Computed values

With HISS, we obtain for near-interface V_N, SiO2 on the polar faces of Al0.25Ga0.75N (3.9 Å into the Al0.25Ga0.75N from interface 1, the metal face, (0001), of Al0.25Ga0.75N against SiO2, at a site bonded to 2 Al + 2 Ga) (remark: one site in one model; includes a wider rearrangement of the stack; not converged with the cell's size; an unsure charge correction; the same calculation in HSE06 missed its lab check) a thermodynamic charge-state transition energy (+3/+1) from the valence band top of Al0.25Ga0.75N of 1.02 eV. With HISS, we obtain for near-interface V_Al, Si3N4 on the polar faces of Al0.25Ga0.75N (distance into Al0.25Ga0.75N from interface 1 of 5.8 Å, interface 1 being the metal-polar (0001) face of Al0.25Ga0.75N against Si3N4, neighbours 4 N) (remark: one site in one model; a metastable level in HSE06; the defect moves or rebonds away from this site; the same calculation in HSE06 missed its lab check) a thermodynamic charge-state transition energy (+3/+2) from the valence band top of Al0.25Ga0.75N of 1.70 eV. With HISS, we obtain for an O interstitial near the Al2O3/Al0.25Ga0.75N(0001) interface (d = 3.8 Å into a-Al2O3 from interface 1 (Al0.25Ga0.75N Ga face (0001) / Al2O3), 2×Al + 1×O in the 0 state, 3×Al in the -2 state) (remark: one site in one model; a metastable level in HSE06; the same calculation in HSE06 missed its lab check) a thermodynamic charge-state transition energy (0/-1) from the valence band top of Al0.25Ga0.75N of 2.23 eV and a thermodynamic charge-state transition energy (-1/-2) from the valence band top of Al0.25Ga0.75N of 1.62 eV.